Simulation summary

1. Co7Pt (Fm-3m): DFT (r2SCAN) magnetic moment per atom 1.73 μ_B/atom
2. triclinic GeTe₂Se₂S₆O₁₈F₆ (#2): HSE06+D3 magnetic moment per atom 0.00 μ_B/atom
3. tetragonal Tl₂GaGe₂Si₂BO₁₂ (#82), temperature: 100: DFT (r2SCAN) phonon thermal conductivity κph in the direction where it is highest, from the Boltzmann equation with r2SCAN at 100 K 1.02 W/(m K), isotopically pure average lattice thermal conductivity at 100 K (r2SCAN, BTE) 0.97 W/(m K), four-phonon scattering rate of heat-carrying phonons normalized to their total rate at 100 K (Boltzmann equation, r2SCAN functional) 11.4 %, MFP below which phonons contribute 50% of κ_lat at 100 K (r²SCAN, BTE) 56.4 nm, phononic thermal conductivity κph parallel to the crystallographic a axis at 100 K from the BTE at the r2SCAN level 1.02 W/(m K), r2SCAN lattice thermal conductivity κL in the b direction at 100 K from the phonon Boltzmann equation 1.02 W/(m K)
4. rhombohedral scandium titanium nitride ScTi₄N₅ (#166): DFT (r2SCAN) G-modulus 195 GPa, modulus of elasticity 475 GPa
5. Cu2TaNbO6 (C2): r2SCAN+U formation enthalpy -2.26 eV atom⁻¹
6. CsVW2S6 (P-62m), temperature: 300, mass of: Cs, mass: 39.1: Boltzmann equation in r2SCAN+rVV10, with Cs's mass set to 39.1 share of κ_lat due to interband phonon tunnelling at 300 K (r2SCAN, Boltzmann equation, mass substitution on one element) 0.56 %, four-phonon scattering fraction for heat-carrying modes at 300 K from the Boltzmann transport equation with r2SCAN and an altered atomic mass for one element 10.7 %, Λ50 at 300 K (phonon BTE, r2SCAN, mass of one element changed) 74.8 nm, lattice thermal conductivity along the a axis at 300 K from the Boltzmann transport equation in r2SCAN with the atomic mass of one element changed 13.10 W/(m K), b-axis lattice thermal conductivity at 300 K (BTE, r2SCAN) with the atomic mass of one element changed 13.10 W/(m K), r²SCAN Boltzmann transport lattice thermal conductivity κ_lat along c at 300 K with an artificial mass for one element 1.33 W/(m K)
7. MgPb4 (P-3m1): r2SCAN+rVV10 formation enthalpy -0.01 eV atom⁻¹
8. trirutile zinc tantalate: DFT (r2SCAN) formation enthalpy -2.79 eV atom⁻¹
9. monoclinic SrLaHfTaO₄N₂ (#4): hybrid DFT (HSE06) calculated band gap Eg 3.30 eV
10. tetragonal scandium zirconium antimonide ScZrSb₂ (#123): r2SCAN+rVV10 G-modulus 46 GPa, modulus of elasticity 118 GPa
11. hexagonal manganese silicide Mn₂Si (#194): DFT (r2SCAN) ωp,mid/ωp,max (principal values) 1, total solar absorptance of a smooth, flat surface 44 %, light transmittance τv of a layer of thickness 10 nm under daylight illumination 27 %, plasmonic quality factor −ε1/ε2 at 633 nm 0.01, 633 nm reflectivity 52 %, reflectance difference between polarizations at 633 nm 3 points
12. (010)-oriented orthorhombic tungsten iridium boride W₂IrB₆ surface (#63): DFT (r2SCAN) WF 4.90 eV
13. rhombohedral strontium cadmium oxide SrCd₃O₄ (#166): harmonic phonons in HSE06 (as a correction to r2SCAN's) mean phonon wavenumber at the HSE06 level 226 cm^-1, HSE06 zero-point energy 42.1 meV/atom, HSE06-calculated lowest vibrational frequency among modes that double the unit cell (negative for an unstable mode) 37 cm^-1, highest phonon wavenumber from the HSE06 hybrid functional 499 cm^-1, one-dimensional root-mean-square displacement of strontium at 0 K (HSE06) 0.0379 Å, HSE06-calculated mean force constant of the strontium sublattice 152 N/m
14. cubic Rb₂WO₃(TeO₃) (#198), (100) facet: DFT (r2SCAN) specific surface energy 0.39 J/m^2
15. TaNiGa (F-43m), (110) surface, no spin: DFT (r2SCAN) WF 4.40 eV
16. Sb2TeS2 (Pnma), (100) surface: r2SCAN+D4 specific surface energy 0.14 J/m^2
17. trigonal thallium cobalt telluride TlCoTe₂ (#164): DFT (r2SCAN) G-modulus 26 GPa, modulus of elasticity 65 GPa
18. (101)-oriented orthorhombic intermetallic GdReCo surface (#74): DFT (r2SCAN) WF 2.55 eV
19. tetragonal AgZnAuSiTe₄ (#82): DFT (r2SCAN) magnetic moment per atom 0.00 μ_B/atom
20. (101̄1)-oriented rhombohedral sodium metavanadate surface (#148): r2SCAN+rVV10 specific surface energy 0.55 J/m^2
21. SrLa4Pb2GeBi (C2/m), (11-1) surface: DFT (r2SCAN) specific surface energy 0.82 J/m^2
22. (101)-oriented orthorhombic intermetallic Re₂OsIr surface (#25): DFT (r2SCAN) specific surface energy 3.76 J/m^2
23. rhombohedral Al₂(CN₂)₃ (#167): hybrid DFT (HSE06) average volume per atom 10.7 Å3/atom
24. cubic intermetallic PdBi₂ (#225): r2SCAN+rVV10 magnetic moment per atom 0.00 μ_B/atom